Simulation summary

Formula	System	Functional	Remark	C 1s binding energy shift with respect to C bound to 3 H and one In in gaseous trimethylindium [eV]	Initial-state part of the C 1s shift (relative to C bonded to 3 H and In in gaseous InMe3) [eV]	Final-state (screening) part of the C 1s shift (relative to C bonded to 3 H and In in gaseous InMe3) [eV]
α-cristobalite SiO2(101) with 4.9 single silanols per nm²	C atom (in C2H6In; bonded to 3 H and In; one of 2 alike) of the adsorbed product of the step O-H* + InMe3 → O-InMe2* + CH4, coverage 0.61 per nm²	r2SCAN ΔSCF on r2SCAN+rVV10 geometries	not checked against measurements; the product may have lower forms	-0.03	0.57	-0.60